Calculated properties

Calculations on Y4S3O4 (Amm2) (at 1.5 GPa) with DFT-HSE06 yield a longest Y–neighbour distance in the first coordination sphere of 2.286 angstrom and a relative change in volume ΔV/V0 of -1.441 %.

With DFT-HSE06, we obtain for L12 TiPt3 (Pm-3m) a ⟨vF⟩ of 3.543 10⁵ m/s.